Compound; Case; Functional; Remark; Result
Cu/H/Cu sandwich with fcc (111) leads and an H coverage of 12 atoms/nm²; listed from the bottom up, close-packed rows parallel, the two leads aligned; LAK + Landauer transport; "the same calculation in r2SCAN missed its lab check on sharp joins of pure metals; an idealized interface"; "specific resistance 0.289 fΩ m²; mean reflection coefficient for electrons 24.4 %; conductance per area from the Landauer formula 0.8446 ×10¹⁵ S/m²"
Σ3 [1-10] (774)/(558) asymmetrical tilt grain boundary in bcc tungsten; -; r2SCAN + Landauer transport; "this method missed its lab check; may not be converged"; "specific resistance 1.49 fΩ m²; mean reflection coefficient for electrons 55.6 %; conductance per area from the Landauer formula 0.3717 ×10¹⁵ S/m²"
Σ33 (225)[1-10] symmetric tilt grain boundary in fcc Ir; -; PBEsol + Landauer transport; the same calculation in r2SCAN missed its lab check; "specific resistance 0.578 fΩ m²; mean reflection coefficient for electrons 54.1 %; conductance per area from the Landauer formula 0.9358 ×10¹⁵ S/m²"
the asymmetric 21.8° tilt grain boundary about [0001], (5 -8 3 0)/(1 -1 0 0) in hcp Ru; -; LAK + Landauer transport; the same calculation in r2SCAN missed its lab check; "specific resistance 0.726 fΩ m²; 1 − T̄ for electrons incident from the (5 -8 3 0) grain (T̄ = mean transmission probability) 52.0 %; 1 − T̄ for electrons incident from the (1 -1 0 0) grain (T̄ = mean transmission probability) 50.2 %; conductance per area from the Landauer formula 0.7034 ×10¹⁵ S/m²"
Al-enriched APB on (1 0 0) with fault vector 1/2[1 -1 1] in CsCl-type NiAl; -; PBEsol + Landauer transport; the same calculation in r2SCAN missed its lab check on pure metals' clean boundaries; "specific resistance 0.517 fΩ m²; mean reflection coefficient for electrons 33.9 %; conductance per area from the Landauer formula 0.6557 ×10¹⁵ S/m²"